Calculated properties

Q: What does r2SCAN meta-GGA give for a Hf<sub>Si</sub> center in 4H-silicon carbide [P6<sub>3</sub>mc] (most favourable atomic arrangement for each defect charge) (remark: not checked against measurements)?
A: The relaxation volume (charge 0) is 10.0 Å³, the slope of the formation energy with tensile biaxial strain in the (001) plane (charge 0) is -302 meV/% and the slope of the formation energy with tensile strain under uniaxial stress along [100] (charge 0) is -121 meV/%.